* Rb₂CuAlP₂ [#84]: hybrid DFT (HSE06) formation energy -0.52 eV/atom
* Sc₃TeI₇ [#156]: vdW-DF-cx mean atomic volume 35.1 Å3/atom
* CsInTe₂ [#15]: DFT (r2SCAN) formation energy -0.91 eV/atom
* HgTiO3 [R-3c]: hybrid DFT (HSE06) B (HSE06) 212 GPa, HSE06 shear modulus G 92 GPa, elastic modulus E at the HSE06 level 242 GPa
* Sr₂MnWO₆ [#14]: r2SCAN+U+rVV10 total magnetic moment per atom 0.00 μ_B/atom
* Co₂IrAs₃S₃ [#4]: DFT (r2SCAN) total magnetic moment per atom 0.00 μ_B/atom
* PbAuF8 [P-1]: hybrid DFT (HSE06) total magnetic moment per atom 0.00 μ_B/atom
* Na₂S₂O₆ [#150]: DFT (r2SCAN) D_calc 2.47 g/cm³, energy above the convex hull of competing phases 26 meV/atom, E_coh 4.23 eV/atom
* CaNb2N2 [P-3m1]: DFT (r2SCAN) formation energy -1.02 eV/atom
* BaCeO₃ [#62]: DFT-PBE formation energy -3.16 eV/atom [experimental value: formation enthalpy -1688.6 kJ/mol (perovskite, powder, 298 K, solution calorimetry)]
* CoRhIn2 [P4/mmm]: DFT-PBE D_calc 10.02 g/cm³, energy above the convex hull of competing phases 131 meV/atom, E_coh 3.96 eV/atom, total DOS at the Fermi energy 0.43 per eV per atom
* NaLuSi₂O₆ [#15]: DFT-PBE D_calc 4.60 g/cm³, energy above the convex hull of competing phases 1 meV/atom, E_coh 6.20 eV/atom